Calculated properties

compound & space group & theory & computed band gap [eV] \\
\hline
NaLi3Sb2Nb2O12 & R3 & PBE0 & 4.82 \\